First-principles data

Experiment gives bulk AgO4I (I41/a) an optical gap of 1.69 eV (powder, direct, UV-vis diffuse reflectance). According to PBE, the (110) surface of AgO4I [I-42m] (3.7 Å film) (remark: doubtful) has a calculated electronic band gap of 1.0 eV.
According to r²SCAN, NaLi3PbO4 [P-1, #2] has an enthalpy of formation of -1.7 eV atom⁻¹.